DFT results

With r2SCAN+rVV10, we obtain for a Bi$_{\mathrm{W}}$ center in 2H-WSe$_{2}$ a distance from the Bi atom to its nearest neighbour, Se (charge -2) of 2.74 Å and a displacement of the Bi atom from the lattice site (charge -2) of 0.16 Å.